thermal ALD of TiSi2 on Si-terminated C49-TiSi2(021) (axes a < c < b) from Ti(CH3CH(CH3)O)4, then Si2Cl6, then H2 (doses: 10 Pa for 2 s then 100 Pa for 10 s then 100 Pa for 10 s, with 5 s purges) was studied in a mean-field microkinetic model on rev-vdW-DF2 (worse than guessing on published processes) (remark: this model missed its lab check; growth from the precursor alone may be false; the model has no sink for the precursor's carbon, so any that stays limits growth; no growth of TiSi2, with solid TiC favoured; that may be false, as this functional puts deposition too far uphill), where its net Si growth per cycle (200 °C) equals 0.00 atoms/nm², its net Ti growth per cycle (200 °C) equals 0.0079 atoms/nm², its net Si growth per cycle (300 °C) equals 0.015 atoms/nm² and its net Ti growth per cycle (300 °C) equals 0.016 atoms/nm².